Calculations on O_C (site 2 of 4) in niobium titanium carbide (NbTi5C6) (P2/m) (1 in 24) with r2SCAN meta-GGA yield a DOS within ~0.4 eV of E_F of 0.224 states/eV per atom.

With HSE12+SOC, we obtain for In_Sc⁰ in magnesium scandium indium nitride (MgSc2InN) (P4/mmm) (30-atom cell) a DOS within ~0.4 eV of E_F of 0.112 states/eV per atom.